Compound	Symmetry	Case	Functional	Reflectance difference between polarizations at 1550 nm [points]
calcium yttrium oxide (CaY2O2)	#139	-	r2SCAN+rVV10	42
La4As3S	#65	-	r2SCAN+rVV10	0
Ba4SI3	#13	wavelength: 1550, thickness: 10	PBEsol	12